Computed values

crystal & space group & case & theory & remark & result \\
\hline
rutile cell of 8 TiO$_2$ formula units in which germanium replaces 1 of the titanium atoms & - & commensurately strained (110) thin film on IrO$_2$, film space group Cm, ideal rutile frame with b ≥ a & GGA-PBEsol & the same calculation in PBEsol on the r2SCAN+rVV10 structure missed its lab check; for one orientation of the dopants & optical permittivity along a 7.05; optical permittivity along b 7.05; optical permittivity along c 7.43 \\
Mo3Al & Pm-3n & F migration by the interstitial mechanism & PBEsol + harmonic transition-state theory on rescaled r2SCAN geometries and vibrations & not checked against measurements & log10 of the diffusivity in m²/s (100 °C) -10.0; log10 of the diffusivity in m²/s (400 °C) -8.6; log10 of the diffusivity in m²/s (800 °C) -8.0; activation energy of diffusion (Arrhenius slope at 400 °C) 0.23 eV; log10 of the diffusion prefactor D0 in m²/s (400 °C) -6.9 \\
polar orthorhombic (Pca21) Hf0.5Zr0.5O2 with Gd on 3.12% of the cation sites and Ta on 3.12% of the cation sites & - & stress-free, one quasi-random Hf15Zr15GdTaO64 cell, lowest unconstrained path found for polarization reversal in 32 formula units & r²SCAN & not checked against measurements & switching barrier 51.3 meV per formula unit \\
H-covered Si(111) with one adatom bound to each topmost Si & - & etch step (*Si)SiHF2 + HCl(g) → *SiH + SiHClF2(g) (HCl breaking the last Si-Si back bond), 1.15 nm² surface cell & HSE06-D3(BJ)//r2SCAN+rVV10 with a CCSD(T) cluster correction & not checked against measurements & adsorption energy before reaction (negative if bound) -0.20 eV; reaction energy (from the separated reactants to the separated products) -0.82 eV; reaction energy (from the separated reactants to the adsorbed products, before desorption) -1.03 eV; desorption energy of the gaseous product 0.21 eV \\
O vacancy near the interface of SiO2 on Si(001) under 1.5% biaxial tension & - & interface 1, depth 2.7 Å into a-SiO$_2$, 2 silicon neighbors & TASK & one site in one model; one charge is only metastable; not converged with the cell's size; the same calculation in HSE06 missed its lab check & transition level above valence band of Si (+2/+1) -0.33 eV; transition level above valence band of Si (+2/0) -1.99 eV \\
glassy In$_2$O$_3$ & - & In atom (bonded to 5 O at 2.06 to 2.24 Å), pristine structure from quench run 2 & LAK on r2SCAN geometries & such values missed their lab check, which had only other elements; a learned potential made the glass & quadrupole coupling C_Q of ¹¹⁵In 178 MHz \\
NH$_3$ adsorbate on CoSi$_2$(111), Si-terminated & - & - & RPBE//rev-vdW-DF2 & the same calculation in rev-vdW-DF2 missed its lab check on binding energies & harmonic free energy of adsorption at 10 Pa (200 °C) 0.68 eV; harmonic free energy of adsorption at 10 Pa (300 °C) 0.90 eV; harmonic free energy of adsorption at 10 Pa (400 °C) 1.12 eV \\
pristine Ir(111) & - & Cl atom (bonded to Si, and to Ir of the surface; Cl-Si 2.43 Å, Cl-surface Ir 2.42 Å; one of 2 alike) of intact adsorbed SiHCl3, coverage 0.98 × 10¹⁴ cm⁻² & r2SCAN ΔSCF on r2SCAN+rVV10 geometries & not checked against measurements; partly dissociated, with a bond stretched by over 18%; at best metastable, as a reacted form is lower & core-level Cl 2p3/2 binding-energy shift (relative to Cl bonded to Si in gaseous SiHCl3, after adding the adsorbate-free surface's work function) -2.97 eV; initial-state part of the Cl 2p3/2 shift (relative to Cl bonded to Si in gaseous SiHCl3, after adding the adsorbate-free surface's work function) 0.30 eV; final-state (screening) part of the Cl 2p3/2 shift (relative to Cl bonded to Si in gaseous SiHCl3, after adding the adsorbate-free surface's work function) -3.27 eV \\